Computed values

At the DFT-PBE level, ordered AlP$_{0.5}$As$_{0.5}$ (space group P$\bar{4}$m2) shows a V/N of 22.2 Å³/atom. At the DFT-PBEsol level, caesium magnesium fluoride (space group Pm$\bar{3}$m) shows a V/N of 14.5 Å³/atom. At the DFT-PBEsol level, a 2D sheet of ZrVSe$_{2}$Te$_{2}$ shows a density of states within about 0.2 eV of the Fermi energy of 0.562 states/eV per atom, a spin polarization around the Fermi energy of 60.44 % and a largest single-site spin moment (m$_{max}$) of 1.287 μ_B. According to DFT-PBE, ordered Ir$_{2}$Ge$_{0.5}$Si$_{0.5}$ (space group P$\bar{6}$m2) has a heat of formation of -0.14 eV/atom. In experiments on TiSe2 (hexagonal, P-3m1) at ambient pressure, the density is 5.26 g/cm³. According to DFT-PBE, titanium(IV) selenide (space group Pca2$_{1}$) (external pressure of 2 GPa) has a theoretical density of 5.659 g cm⁻³, an average nearest-neighbor distance of 2.504 angstrom and a minimum nearest-neighbour distance for Ti of 2.438 angstrom. At the PET-MAD-S 1.6 (machine-learned potential) level, Cu$_{2}$C (space group Pnnm) (remark: doubtful: it relaxed to a cell whose proportions differ from the given one's by over 8%) shows a V/N of 10.7 Å³/atom. At the PET-OMat-S (machine-learned potential) level, Ru$_{2}$Co$_{2}$Cu$_{3}$Al$_{7}$ (space group P4mm) (external pressure of 12 GPa) shows a V/N of 12.1 Å³/atom. At the CHGNet 0.3.0+D3(BJ) (machine-learned potential) level, YIn$_{2}$Al$_{2}$N$_{5}$ (space group Cm) (+2% strain applied along the [010] axis) shows an E$_{strained}$ − E$_{unstrained}$ of 1.730 meV per atom and a uniaxial stress σ (positive in tension) of 2.208 GPa. According to MACE-MPA-0 (machine-learned potential), ScTaO4 (space group P-4m2) has a lowest optical phonon frequency at Γ (imaginary shown as negative) of -121.6 cm-1. According to DFT-PBE, CuCdZn4O6 (space group Cm) has a density of states within about 0.4 eV of the Fermi energy of 0.252 states/eV per atom, a spin polarization around the Fermi energy of -65.47 % and a largest single-site spin moment (m$_{max}$) of 0.576 μ_B. According to DFT-PBEsol, rock-salt caesium hydride (remark: without LO-TO splitting) has a highest optical phonon frequency at Γ of 402 cm-1. According to DFT-PBEsol, WMo$_{2}$S$_{6}$ (space group P3m1) (+2% strain along [11$\bar{2}$0], no Poisson relaxation) (remark: doubtful) has a CBM effective mass of 0.65 mₑ.